crystal & symmetry & method & result & experimental value \\
\hline
RhNiRa$_{2}$O$_{6}$ & No. 225 & r2SCAN+U & density 8.72 g/cm³; energy above competing phases 66 meV/atom & - \\
AlVNb$_{2}$B$_{8}$ & No. 191 & DFT (r2SCAN) & density 5.57 g/cm³; cohesive energy 6.46 eV/atom; states at Fermi level 0.28 per eV per atom & - \\
rock-salt LaP & No. 225 & DFT (r2SCAN) & density 5.04 g/cm³; energy above competing phases -235 meV/atom; cohesive energy 5.48 eV/atom & density = 5.157 g/cm³ (X-ray), cohesive energy = 1050 kJ/mol, or 5.441 eV per atom (heats of formation) \\
GdIr2Be2 & I4/mmm & DFT (r2SCAN) & density 12.30 g/cm³; energy above competing phases 43 meV/atom; cohesive energy 5.76 eV/atom; states at Fermi level 0.33 per eV per atom & - \\
Ba$_{4}$N$_{2}$Se & No. 10 & DFT (r2SCAN) & density 4.86 g/cm³; cohesive energy 3.93 eV/atom & - \\
NiBaAs$_{2}$ & No. 63 & DFT (r2SCAN) & density 5.36 g/cm³; energy above competing phases 18 meV/atom; cohesive energy 3.93 eV/atom & - \\
Nb$_{2}$CuS$_{4}$ & No. 26 & DFT-PBE & density 4.83 g/cm³; energy above competing phases -30 meV/atom; cohesive energy 5.24 eV/atom; states at Fermi level 0.37 per eV per atom & - \\
Os$_{2}$SbS$_{3}$ & No. 12 & DFT (r2SCAN) & density 9.49 g/cm³; energy above competing phases 70 meV/atom; cohesive energy 4.95 eV/atom; states at Fermi level 0.08 per eV per atom & - \\
MnNi$_3$H & P6$_3$/mmc & DFT (r2SCAN) & density 8.20 g/cm³; cohesive energy 4.04 eV/atom; states at Fermi level 0.645 per eV per atom & - \\
ZnMnGe$_{2}$As$_{4}$ & No. 17 & DFT (r2SCAN) & density 5.10 g/cm³; energy above competing phases 37 meV/atom; cohesive energy 3.20 eV/atom & - \\
TiTa2Os4IrB2 & P4/mbm & DFT-PBE & density 17.14 g/cm³; energy above competing phases 40 meV/atom; cohesive energy 8.02 eV/atom; states at Fermi level 0.23 per eV per atom & - \\
TiCu$_{2}$K$_{2}$Se$_{4}$ & No. 8 & DFT-PBE & density 3.91 g/cm³; energy above competing phases -51 meV/atom; cohesive energy 3.67 eV/atom & - \\